Crystal; Symmetry; System; Functional; Result
orthorhombic GaAlAsSb; Pmm2; -2.4% (001) biaxial strain; SG4; cell volume per atom 25 Å³ per atom
cubic LiYAuIn; F-43m; -; DFT (LDA); "VRH Poisson's ratio 0.270; longitudinal acoustic velocity (polycrystalline average) 4.216 km/s; isotropic aggregate V_S 2.368 km/s; Debye temperature derived from elastic moduli 295.6 K"
rhombohedral CsInCl₂; R-3m; -; PET-MAD-S 1.6 (machine-learned potential); "G_VRH 6.21 GPa; Young's modulus E in the Hill approximation 16.61 GPa; single-crystal elastic constant C11 24.52 GPa; single-crystal elastic constant C12 11.56 GPa; single-crystal elastic constant C13 14.75 GPa; single-crystal elastic constant C33 21.91 GPa"
TaIr2In; I4/mmm; -; PET-OMAD-S (machine-learned potential); formation energy per atom -0.4 eV atom⁻¹